compound & space group & system & theory & remark & result \\
\hline
TiN & Fm-3m & cleavage through a sheet of Zr on Ti sites in the (100) plane, 2.79 Zr per nm² or 1 per 4 primitive cells of the plane, neutral cell, cut between atomic planes 2.12 Å apart, with Ti and N outermost on both sides & PBEsol on rescaled r²SCAN geometries & not checked against measurements & change in rigid work of separation per Zr atom relative to the pure crystal -0.49 eV; rigid-block cohesive strength estimated at the separation of maximum traction in r2SCAN 31.2 GPa; peak traction change Δσ$_{max}$/σ$_{max}$,0 relative to the pure crystal (estimated at the r²SCAN peak opening) -6.8 % \\
cubic CoSi$_{2}$ & Fm-3m, #225 & (111) cleavage through a layer of substitutional Zr on Co sites, fluorite-type structure, 2.05 Zr per nm² or 1 per 4 primitive cells of the plane, neutral cell, cut between atomic planes 1.53 Å apart, with Si outermost on both sides & r2SCAN meta-GGA & not checked against measurements & change in rigid work of separation per Zr atom relative to the pure crystal -0.96 eV; maximum traction under rigid separation 28.2 GPa; relative shift of the maximum traction from the pure-crystal value -8.3 % \\